Calculated properties

With DFT (r2SCAN), we obtain for tetragonal AgInGeSe4 in I-4 (remark: without LO-TO splitting) a highest zone-center phonon frequency of 288 cm-1.
With r2SCAN+rVV10, we obtain for monoclinic Ba2NbN3 in C2/c a net magnetic moment of 0.0 μB/atom.
With r2SCAN+rVV10, we obtain for BaAg2Se2 in I4/mmm a formation energy of -1.0 eV/atom.
With DFT (r2SCAN), we obtain for hexagonal SiP2O7 in P6_3/m a formation energy of -2.5 eV/atom.